According to HSE06+D3, In4Ga2Te3Se3 (space group P3m1, #156) (at 8 GPa) has a computed lowest direct band-gap energy E_dir of 1.351 eV. According to DD-PBE0, AgHf2N3 (space group P-3m1, #164) has a computed lowest direct band-gap energy E_dir of 2.737 eV. At the r²SCAN+D3(BJ) level, GaSCl (space group P3m1, #156) shows a computed lowest direct band-gap energy E_dir of 3.140 eV. At the DD-RSH-CAM level, PbH3BrClF (space group Pnma, #62) (at 4 GPa) shows a computed lowest direct band-gap energy E_dir of 4.567 eV. At the TPSS level, Zr3HfO8 (space group Pmm2) shows a computed lowest direct band-gap energy E_dir of 4.388 eV. At the HSEsol level, HCl (space group Pnma) shows a computed lowest direct band-gap energy E_dir of 7.184 eV and a hole effective mass (harmonic mean over directions) of 1.916 m₀. According to HSE06+D3(BJ), C10H8BrN3O2 (space group P21/m, #11) has a computed lowest direct band-gap energy E_dir of 3.339 eV. According to HSE06, KVN2 (space group Fd-3m) (on the lattice of RbVN2) has a computed lowest direct band-gap energy E_dir of 1.308 eV. At the r2SCAN level, Na2BePbP2 (space group P3m1) shows a computed lowest direct band-gap energy E_dir of 1.116 eV. According to BLYP, Na2SnSeTe (space group P21/m, #11) has a computed lowest direct band-gap energy E_dir of 1.257 eV. At the HSE06 level, MgIn2SiN4 (space group I-42m, #121) (+1.6% biaxial strain in the (001) plane) shows a computed lowest direct band-gap energy E_dir of 2.659 eV, a hole effective mass (harmonic mean over directions) of 0.851 m₀, a strain energy of 3.386 meV atom⁻¹ and an avg. in-plane stress (+ = tension) of 2.760 GPa. At the SOGGA level, Rb2PdH6 (space group Fm-3m, #225) shows a computed lowest direct band-gap energy E_dir of 3.416 eV. At the HSE06 level, Cd2SnSe3S (space group Cm, #8) shows a computed lowest direct band-gap energy E_dir of 2.160 eV and a hole effective mass (harmonic mean over directions) of 0.511 m₀. According to SOGGA11, Na5NpO6 (space group C2/m, #12) (+0.75% biaxial strain in the (100) plane) has a computed lowest direct band-gap energy E_dir of 1.385 eV. According to MGGAC, beta-Y2Si2O7 (space group C2/m, #12) (at 3 GPa) has a computed lowest direct band-gap energy E_dir of 5.824 eV. According to r2SCAN, K6ZnCdH10 (space group I-42m, #121) (+2% biaxial strain in the (001) plane, other dimensions held) has a computed lowest direct band-gap energy E_dir of 4.102 eV. At the B3LYP level, AgCuHgGeTe4 (space group I-4, #82) shows a computed lowest direct band-gap energy E_dir of 0.481 eV. At the HSE06 level, ordered Zr0.75Ti0.25Se2 (space group P-43m, #215) shows a computed lowest direct band-gap energy E_dir of 1.068 eV. At the r2SCAN level, KVCl6 (space group F-43m, #216) (+2% uniaxial strain along [111], other dimensions held) shows a computed lowest direct band-gap energy E_dir of 0.981 eV. According to optB88-vdW, GeSn2S3Se3 (space group R3, #146) has a computed lowest direct band-gap energy E_dir of 0.870 eV. According to HSE06, Cd2Hg2Zn4SeS7 (space group Pm) (+1.5% shear strain between [010] and [001]) has a computed lowest direct band-gap energy E_dir of 1.731 eV. According to GLLB-SC, ordered AlP0.5Sb0.5 (space group I-42d, #122) has a computed lowest direct band-gap energy E_dir of 2.112 eV. At the GW (G₀W₀@HSE06) level, Be4Zn2Se5Te (space group P3m1, #156) (+1% biaxial strain in the (0001) plane, other dimensions held) shows a computed lowest direct band-gap energy E_dir of 3.436 eV. At the HSE06 level, PtSnSe3 (space group C2/m, #12) (on the lattice of PdSnSe3) shows a computed lowest direct band-gap energy E_dir of 1.594 eV. According to sX-LDA, WGeO4 (space group Pnna, #52) (+2% biaxial strain in the (001) plane) has a computed lowest direct band-gap energy E_dir of 1.732 eV. According to B1WC, Bi2Sb2STe5 (space group P2/m, #10) (+0.5% biaxial strain in the (001) plane) has a computed lowest direct band-gap energy E_dir of 0.586 eV. According to HSE06, In2HfBr2I4 (space group C2/m, #12) (+3% biaxial strain in the (100) plane, other dimensions held) has a computed lowest direct band-gap energy E_dir of 2.989 eV, a strain energy of 3.702 meV atom⁻¹ and an avg. in-plane stress (+ = tension) of 0.428 GPa. According to HSE06, Ag6AsPO8 (space group R3) (-3% biaxial strain in the (10-10) plane) has a computed lowest direct band-gap energy E_dir of 1.661 eV. According to evGW0@r²SCAN, Ca5O4Se (space group C2/m, #12) has a computed lowest direct band-gap energy E_dir of 3.661 eV. According to HSE06, Na2PbBr4 (space group C2/m, #12) has a computed lowest direct band-gap energy E_dir of 3.837 eV. At the WC level, PbAl2SnO6 (space group Amm2, #38) shows a computed lowest direct band-gap energy E_dir of 1.661 eV. At the GW (G₀W₀@r²SCAN) level, Na2La2SbCl5 (space group I4/mmm, #139) (at 0.5 GPa) shows a computed lowest direct band-gap energy E_dir of 0.504 eV.